First-principles data

Task: estimate the ωB97M(2)//PBE0-D3(BJ) result for the gas-phase reaction ZrCl3(NiPr2) → ZrCl3(NHiPr) + propene (remark: not checked against measurements).
Answer: reaction enthalpy at 298 K 86.3 kJ mol⁻¹

Q: What does optB88-vdW//rev-vdW-DF2 give for the reaction CCHCCHO* + O* → CCHCCO* + OH* on Ru(10-11) (remark: not checked against measurements)?
A: The reaction energy with each species adsorbed separately is 0.54 eV.

Q: What does RPBE//rev-vdW-DF2 give for hexagonal Pd2Si(10-10) surface (space group P-62m) (outer planes as cut: Pd/Pd/Si/Pd at depths of 0.0/1.2/1.5/1.9 Å) (remark: not checked against measurements)?
A: The surface energy γ (at mid-range chemical potentials) is 1.4 J m⁻².

Q: What does r²SCAN+rVV10 give for the reaction Mo(NtBu)2(NMe2)2 → Mo(NtBu)(NMe2)2* + NtBu* (Mo(NtBu)2(NMe2)2 = bis(tert-butylimido)bis(dimethylamido)molybdenum) at a full inhibitor layer of acetic acid (bound by AcOH → C2H3O* + O* + ½ H2; 3.9 per nm²), less one molecule per cell, on bare (110) face of molybdenum (slab cell with a surface area of 1.54 nm²) (remark: not checked against measurements; the inhibitors move aside, over an unknown barrier)?
A: The ΔE_rxn (separated reactants → adsorbed products) is -1.57 eV.

Task: estimate the LAK on r²SCAN geometries result for an O atom (bonded to 1 In and 3 Zn; 2.63 Å from the defect) at an O vacancy holding two H (charge 0; as two H on metals; the missing O was bonded to 3 Ga; nearest metals Ga at 1.6 Å, Ga at 2.1 Å, Ga at 2.8 Å, Ga at 2.9 Å and Zn at 3.3 Å) in InGaZnO4 quenched into the amorphous state at 3 K ps⁻¹ (remark: such values missed their lab check; a learned potential made the glass; includes a lasting rearrangement of the glass).
Answer: nuclear quadrupole coupling constant C_Q of ¹⁷O -1.49 MHz

Task: estimate the scalar-relativistic r²SCAN result for a free pair of neutral hydrogen and barium atoms (zero of energy at infinitely separated atoms, lowest electronic state obtained) (remark: not checked against measurements).
Answer: potential energy of interaction with the atoms 0.25 Å apart 744.6 eV, potential energy of interaction with the atoms 0.3 Å apart 501.5 eV, potential energy of interaction with the atoms 0.35 Å apart 351.7 eV, potential energy of interaction with the atoms 0.4 Å apart 256.5 eV, potential energy of interaction with the atoms 0.45 Å apart 193.2 eV and potential energy of interaction with the atoms 0.5 Å apart 149.2 eV

Q: What does harmonic transition-state theory on RPBE//rev-vdW-DF2 give for the reaction Rh(cyclo[CH2CH2CHCHCH2CHCHCH])(Cp)* → Rh(Cp)* + cyclo[CH2CH2CHCHCH2CHCHCH]* on Rh(211) (remark: the barrier may be far too high, as the path may not begin at the reactant's lowest pose)?
A: The log10 kf(200 °C) in s⁻¹ is 4.6, the log10 kf(300 °C) in s⁻¹ is 6.2, the log10 kf(400 °C) in s⁻¹ is 7.4 and the log10(k_rev/s⁻¹) at 300 °C, per site at unit coverages is -2.4.

Q: What does r2SCAN give for an O atom (neighbours Ga at 1.86 Å (which has 4 O), In at 2.25 Å (4 O), Zn at 2.25 Å (4 O), In at 2.29 Å (6 O); 2.45 Å from the defect) at an O vacancy (charge 0; the missing O was bonded to 1 In, 1 Ga and 1 Zn; nearest metals Ga at 1.5 Å, In at 1.7 Å, Zn at 2.0 Å, Ga at 3.1 Å and Zn at 3.5 Å) in amorphous In-Ga-Zn oxide (In:Ga:Zn = 2:1:1) (remark: not checked against measurements; a learned potential made the glass; with the core hole its sign may differ)?
A: The O 1s binding energy shift in the initial-state approximation, relative to the O mean in the pristine film is 0.40 eV and the initial-state ΔBE(O 1s) vs. the same atom without the defect is 0.43 eV.

Q: What does ωB97X-D3(BJ) give for gaseous InBr3(C2H4) (name: tribromo(ethylene)indium)?
A: The distance between the central In atom and a coordinating Br atom is 2.444 Å, the distance between the central In atom and a coordinating C atom is 2.743 Å, the Br–In–Br valence angle is 118 degrees, the smallest Br-In-C2H4 angle is 94 degrees and the largest Br-In-C2H4 angle is 100 degrees.

Task: estimate the RPBE ΔSCF on r²SCAN+rVV10 geometries result for an F atom (in F2S; bonded to S; one of 2 alike) of reacted SF6 (split into F2S (on Ta) and 4 × F (on Ta)) on clean c-TaN(100) with a distorted structure (coverage = 0.65/nm2) (remark: its lab check passed, but had no case like this; the thin slab distorts; the surface is metastable, as it has a lower form; the slab is probably too thin, so it may be 0.4 eV off; other products may be lower).
Answer: binding energy of the F 1s photoemission line (zero at the Fermi level, calibrated using one measured line) 685.97 eV

Task: estimate the HSE06 result for a hole-induced peroxide defect (self-trapped holes, net charge +2) in amorphous In-Ga-Zn oxide of atomic ratio In:Ga:Zn = 2:1:2 (located within a few Å of an O atom contributing to the VBM, whose bonds were originally 2.02 and 2.08 Å to In and 2.14 Å to Zn) (remark: a learned potential made the glass; not checked against measurements, and a related check on crystals missed; one site in one model; includes a lasting rearrangement of the glass).
Answer: transition level ε(2+/0) measured down from the CBM 1.44 eV and transition level ε(2+/0) measured from the VBM 0.81 eV

Task: estimate the rev-vdW-DF2 on r²SCAN+rVV10 geometries result for one Xe atom in fluorine-doped silicate glass (SiOF) with 7 at% F (Si36F8O68 supercell) (bottleneck in one glass cell, ring composition 10 Si + 10 O, center-to-nearest-atom distance 1.17 Å in the unperturbed host, shortest contact r(Xe···F) = 2.80 Å) (remark: not checked against measurements; the glass is a bond-switching model).
Answer: permeation barrier (highest point on the lowest-barrier path through the glass, relative to the free gas) 1.91 eV and diffusion activation energy ED (maximum along the most favourable pathway through the glass, measured from the most stable site) 2.14 eV

Q: What does r²SCAN+rVV10 give for the reaction Al* + iPrOH(g) → Al(OiPr)* + H* (on O) at a top Al atom (originally bonded to 3 O) on bare alpha-Al2O3(0001) (A = 1.37 nm² per surface cell) (remark: not checked against measurements)?
A: The ligand uptake energy (negative = exothermic) is -1.89 eV.

Task: estimate the r²SCAN with semicore states result for an O atom (bonded to 1 In, 1 Ga and 2 Zn at 1.84 to 2.11 Å) in amorphous In-Ga-Zn oxide (In:Ga:Zn = 1:1:4) (defect-free, quenched sample 4) (remark: such values missed their lab check; a learned potential made the glass).
Answer: nuclear quadrupole coupling constant C_Q of ¹⁷O -1.60 MHz

Q: What does r²SCAN+rVV10 give for the etch step *CoBr + *Br → CoBr2(g) (the Co is an adatom, and takes Br from the terrace) on Co(0001) with 1.2 Br per nm² on its terrace (0.84 nm² cell) (remark: not checked against measurements; a higher saddle may lie on the way; the open-shell product is less sure; the saddle may be that of another motion)?
A: The max_(i<j) (Ej − Ei) along the reaction path, including desorption is 3.49 eV.

Task: estimate the CCSD(T)//ωB97X-D3(BJ) result for the gas-phase ion-pair formation e⁻ + NbOBr2 → NbOBr⁺ + Br⁻ + e⁻ (remark: not checked against measurements; some of this molecule's thresholds have a large triples correction).
Answer: thermochemical threshold Eth(0 K) 8.73 eV

Task: estimate the PBE0-D3(BJ) on r²SCAN+rVV10 geometries result for the reaction Ti-O + H2O → Ti-OH + H-O of one molecule with one Ti-O bond in amorphous TiSi2O6 network (for cleavage of one typical Ti–O bond of length 1.81 Å, Ti center bound to 4 O, departing O bound to 1 Si and 1 Ti, Ti–O–Si angle 155°) (remark: the same calculation in r2SCAN+rVV10 missed its lab check on reaction energies; a learned potential made the glass; the search is unsure in glasses with a metal; the attacked bond doesn't fully break).
Answer: ΔE_rxn (vs. free molecule + empty glass, negative = favourable) 0.17 eV

Task: estimate the HSE06 on r²SCAN+rVV10 geometries result for antipolar orthorhombic HfO2 (space group Pbca) with substitutional calcium at 3.12% of cation sites, charge-compensating vacancies at 1.56% of O sites and uncompensated vacancies at another 1.56% of O sites (relaxed lattice parameters and positions (zero stress), one Hf31CaO62 SQS, no configurational averaging) (remark: not checked against measurements).
Answer: calculated E_gap (counting any defect levels) 2.6 eV

Q: What does transition-state theory on rev-vdW-DF2//r²SCAN+rVV10 give for the reaction MoO2Cl2 → MoO2Cl* + Cl* at a full inhibitor layer of 1-hexyne (bound by BuCCH → C6H9* + ½ H2; 5.6 per nm²) on clean TiN(100) (1.78 nm² slab cell, gas phase at 10 Pa) (remark: not checked against measurements; from a constrained structure, not a true saddle; the top may be a constrained point on the way into the layer; with estimated vibrations)?
A: The log10(net TOF / s⁻¹) at 250 °C, without competing reactions is -4.9, the log10(net TOF / s⁻¹) at 400 °C, without competing reactions is -3.9 and the log10(net TOF / s⁻¹) at 550 °C, without competing reactions is -3.2.

Q: What does HISS give for oxygen vacancy with incorporated nitrogen near the interface between amorphous Al2O3 and the amorphous In3GaZn2O8 beneath it (within non-crystalline In3GaZn2O8, 0.4 Å from interface no. 1) (remark: one site in one model; the glass itself may hold the carrier; the same calculation in HSE06 missed its lab check)?
A: The (0/-1) charge transition level above the VBM of amorphous In3GaZn2O8 is 2.97 eV.

Q: What does DD-r²SCAN give for a vacancy of O next to a vacancy of O in α-quartz GeO2 (space group P3121) (in its lowest form at each charge) (remark: its two charges lie on unlike sites or axes; not checked against measurements)?
A: The acceptor ionization energy (0/-) is 6.67 eV, the linear pressure coefficient of ε(0/-1) − E_VBM is 55 meV/GPa and the pressure derivative of the (0/-1) level depth below the conduction-band minimum is -7 meV/GPa.

Q: What does RPBE on r²SCAN geometries give for Al on Ta's site in Ta4N3 (space group I4/mmm) (an ordered alloy, the lowest of the inequivalent sites) (remark: not checked against measurements)?
A: The solution energy of Al relative to bulk Al and bulk Ta is 0.78 eV.

Q: What does unimolecular rate theory on CCSD(T)//PBE0-D3(BJ) give for gaseous MoOBr (10 Pa mixed with 100 Pa of N2) (remark: the same calculation in ωB97M-V missed its lab check on main-group rates)?
A: The log10 of the upper-bound overall first-order rate of one-step unimolecular decomposition in s⁻¹ at 100 °C is -46.3, the log10 of the upper-bound overall first-order rate of one-step unimolecular decomposition in s⁻¹ at 200 °C is -34.5, the log10 of the upper-bound overall first-order rate of one-step unimolecular decomposition in s⁻¹ at 300 °C is -26.9 and the log10 of the upper-bound overall first-order rate of one-step unimolecular decomposition in s⁻¹ at 400 °C is -21.5.

Task: estimate the rev-vdW-DF2 result for CH2CHC* on Si-terminated TaSi2(10-12) (remark: the surface itself rearranges).
Answer: Bader net charge Q_ads -1.84 e, ΔΦ_ads at an area of 1.53 nm² per adsorbate -0.32 eV and highest harmonic wavenumber of the adsorbate 3027 1/cm

Q: What does DD-PBE0 give for substitutional N on the O site in amorphous Ga-Zn-O (Ga:Zn = 1:5) (at the oxygen site bound to gallium at 1.82 and 1.84 Å and to zinc at 1.98 Å before defect formation) (remark: a learned potential made the glass; not checked against measurements, and a related check on crystals missed; one site in one model)?
A: The O-vacancy filling reaction energy vs. ½N2 (q_empty = 0, q_filled = -1, EF at CBM, favorable below zero) is -0.92 eV and the O-vacancy filling reaction energy vs. ½N2 (q_empty = +2, q_filled = -1, EF at CBM, favorable below zero) is -2.08 eV.

Task: estimate the r²SCAN + Boltzmann transport (3- and 4-phonon and isotope scattering) result for zinc blende BAs (RTA solution of the Boltzmann transport equation at 300 K).
Answer: phonon frequency at 10% cumulative lattice thermal conductivity 3.1 THz, phonon frequency at 50% cumulative lattice thermal conductivity 5.6 THz and phonon frequency at 90% cumulative lattice thermal conductivity 7.3 THz

Q: What does LAK on r²SCAN+rVV10 geometries give for arsenic-doped 2H-MoSe2 (P63/mmc) at a doping level of 3.2×10²⁰ atoms/cm³ (1% Se-site substitution) (bulk layered compound, periodic impurities in the neutral charge state, lattice vectors from r2SCAN+rVV10 before doping, SOC off) (remark: not checked against measurements)?
A: The shift of the valence band maximum on doping, referenced to the host atomic cores is 0.044 eV, the spectral weight retained by the valence band edge is 96 %, the As character at the top of the valence band is 1.6 %, the ΔE_CBM (doped minus undoped, host cores aligned) is 0.015 eV, the CBM spectral weight is 99 % and the arsenic character of the conduction band edge is 0.1 %.

Task: estimate the HSE06 result for an O vacancy (V_O) in beta-Ga2O3 (on O bonded to 3 Ga at 1.91 Å on average, magnetization 1 μB per cell at charge +1 and 0 μB per cell at charge 0, not the lowest-energy form at charge 0) (remark: one charge is never the lowest (negative U); such values missed their lab check).
Answer: energy released on relaxing charge state +1 from the equilibrium geometry of charge state 0 to its own 1.37 eV, Huang-Rhys parameter for charge state +1, from the relaxed geometry of charge state 0 49, effective mode energy in charge state +1, one-dimensional +1/0 configuration coordinate 24 meV, energy released on relaxing charge state 0 from the equilibrium geometry of charge state +1 to its own 1.21 eV, Huang-Rhys parameter for charge state 0, from the relaxed geometry of charge state +1 40 and effective mode energy in charge state 0, one-dimensional +1/0 configuration coordinate 25 meV

Q: What does ωB97M-V//ωB97X-D3(BJ) give for the gas-phase dissociation WF6(NHMe2)⁺ (in loosely held pieces) → WF6 + HNMe2⁺ (remark: not checked against measurements)?
A: The dissociation energy at 0 K is 0.28 eV.

Task: estimate the r2SCAN result for orthorhombic Pca2₁ HfO2 (at the equilibrium lattice parameters) (remark: not checked against measurements).
Answer: Hill bulk modulus, BH 223 GPa and Hill average of the shear modulus, μH 119 GPa

Task: estimate the HSE06 on r²SCAN geometries result for the intrinsic I1 fault on the (0001) plane in hexagonal GaAs (space group P63mc).
Answer: −eΔφ across the fault, going toward the cation face (φ = electrostatic potential) -0.002 eV

Task: estimate the PBE0-D3(BJ)//ωB97X-D3(BJ) result for gaseous Ni(dmap)2 (name: bis(1-dimethylamino-2-propoxo)nickel).
Answer: singlet–triplet electronic energy gap (ET − ES) 0.05 eV